1. In5Ga2P2As5 (Imm2, No. 44): DFT (PBEsol) theoretical energy of the lowest unoccupied state relative to the highest occupied state 0.000 eV
2. BaRuPF (P4/nmm, No. 129): r2SCAN meta-GGA a 4.090 Å, lattice constant c 9.329 Å, mass per unit volume 6.137 g/cc, mean NN distance 2.471 Å, average nearest-neighbor distance around P (CN = 4) 2.333 Å
3. Sc2Pd3Au4 (C2/m), (100) surface, 8.6 Å film: BLYP (remark: doubtful: it includes the strain energy of another functional's geometry) surface energy σ 1.22 J/m²
4. SrCaGe (110) (F-43m, No. 216), film 5.2 angstroms in thickness: HSE06 hybrid DFT electron affinity χ 2.42 eV